Calculated properties

| Compound | Space group | Case | Theory | Remark | Result |
|---|---|---|---|---|---|
| orthorhombic TiW3 | Immm | (001) surface | r²SCAN | - | surface energy 3.18 J/m2 |
| rhombohedral ordered Mg0.5Zn0.5O | R-3m | (10-14) surface | r²SCAN | - | surface energy 0.96 J/m2 |
| tetragonal TbNiSb2 | P4/nmm | - | r²SCAN | 4f moments left out | magnetic moment 0.00 μB/atom |
| rhombohedral Bi2MgTiO6 (bismuth magnesium titanate) | R3 | - | r2SCANh | - | magnetic moment 0.00 μB/atom |
| cubic Zn3BeTe4 | P-43m | - | G₀W₀@r2SCAN | - | lifetime of electrons 15 eV above the conduction bottom by G0W0 0.54 fs |
| monoclinic NiV4S8 | C2/m | double counting: following, kelvin: 600 | r2SCAN+DMFT at 600 K | - | magnetic ions' share of the states at the poorer edge of the gap by DMFT, taken as 0 if there is no gap or a wide band sets it 0.00 % |
| orthorhombic GdMgGaO4 | Pnma | - | HSE | - | calculated band gap 5.33 eV |
| high-temperature tetragonal niobyl phosphate | - | - | HSE | - | formation energy -2.58 eV/atom |
| cubic RuAuBe2 | Fm-3m | - | the Boltzmann equation for a metal (on r2SCAN's electron-phonon coupling, with PBEsol's spin-orbit correction) | - | mean free path of electrons at 300 K in r2SCAN, with any correction for spin-orbit coupling 23.2 nm; phonon-limited resistivity at 300 K 4.52 μΩ cm; resistivity at 300 K of a square wire 8 nm wide in r2SCAN, with any correction for spin-orbit coupling 16.1 μΩ cm; Drude lifetime of the electrons at 300 K in r2SCAN, with any correction for spin-orbit coupling 26.2 fs; ratio of the highest to the lowest resistivity by direction in r2SCAN, with any correction for spin-orbit coupling 1.00; phonon-limited resistivity at 300 K along the best direction in r2SCAN, with any correction for spin-orbit coupling 4.52 μΩ cm |
| orthorhombic Sm3AlS6 | Cmc21 | - | r2SCAN, for one domain at 0 K | - | size of the longitudinal piezoelectric coefficient d along c 0.7 pC/N |
| orthorhombic Rb2SnO2 | P212121 | - | HSE06+D3 | with a line 90% as strong at 533 cm⁻¹ | frequency of the strongest infrared line in HSE06 507 cm⁻¹ |
| olivine LiScGeO4 | - | (010) surface | r²SCAN | - | ionization potential 6.87 eV |
| Ba2ZrS4 | I4/mmm | - | an optimally tuned hybrid with spin-orbit coupling | - | calculated band gap 1.75 eV |
| Ba4AlNbO8 | Cmmm | - | HSE | - | calculated least direct gap 4.26 eV; density 6.22 g/cm³; energy above competing phases 29 meV/atom |
| Ba2VO4 | I4/mmm | - | r²SCAN | - | formation energy -2.97 eV/atom |
| cubic Ba6Sr2Ni | Fm-3m | (110) surface | r²SCAN | - | work function 2.39 eV |